Simulation summary

Formula, Symmetry, Method, Remark, Result
tetragonal In2GaAl2N5 (indium gallium aluminum nitride), "I-4m2, no. 119", DFT (PBEsol), -, directionally averaged hole effective mass (harmonic mean) 0.370 m0; GH 81.03 GPa; E_VRH 209.7 GPa; C11 309.3 GPa; C12 61.33 GPa
tetragonal Pb2ZnWO6 (lead zinc tungstate), "I4/m, no. 87", GAM, doubtful, directionally averaged hole effective mass (harmonic mean) 1.065 m0